(010) Y2ScGaN4 surface (Cm, #8), film thickness 8.1 Å by PW91 -> IP 3.13 eV
(11-20) InGaAsBi surface (R3m, #160), film thickness 11.0 Å by r2SCAN -> IP 4.58 eV
(110) AlN surface (F-43m, #216), film thickness 4.7 Å by PBE -> IP 5.16 eV; vs experimental value: AlN (P63mc): ionisation energy = 9.5 eV (air-exposed epitaxial film, unchanged after sputter and anneal, synchrotron ARUPS)
(010) Be2CdZnTe3Se surface (Cm, #8), film thickness 6.2 Å by PBEsol -> IP 5.55 eV
(110) B1 PbSe surface, film thickness 13.1 Å by PBE -> IP 4.62 eV
(110) Si surface, H-terminated 11.5 Å slab by PBEsol -> IP 4.64 eV
CdCl2 (R-3m), sheet, 5 layers by PBE+D3(BJ) -> IP 7.93 eV
(100) HfO2 surface (P42/nmc, #137), film thickness 8.9 Å by PBE0@PBE -> IP 6.63 eV